Computed values

Crystal	Space group	Theory	Bulk modulus [GPa]
Zr2BC	R-3m	DFT-r2SCAN	193